Pt<sub>6</sub>MnSc [P4/mmm] by r2SCAN meta-GGA => reflectance at 450 nm 62 %, reflectance at 550 nm 58 %, reflectance at 633 nm 55 %, reflectance at 650 nm 54 %
Zn<sub>7</sub>Au<sub>4</sub>La<sub>3</sub> [C2/m] by r2SCAN meta-GGA => reflectance at 450 nm 57 %, reflectance at 550 nm 64 %, reflectance at 633 nm 64 %, reflectance at 650 nm 64 %
YAtBr<sub>2</sub> [C2/m] by HSE06 hybrid DFT => theoretical bandgap 3.80 eV
Pd<sub>9</sub>CaSr<sub>2</sub> [R-3m] by r2SCAN meta-GGA => V<sub>zz</sub> at the Sr nucleus 0.74 ×10²¹ V/m², EFG asymmetry parameter η at the Sr site 0.00, Sr NQCC (absolute value) 5.47 MHz, highest Sr NQR frequency 0.911 MHz, V<sub>zz</sub> at the Ca nucleus 3.05 ×10²¹ V/m², EFG asymmetry parameter η at the Ca site 0.00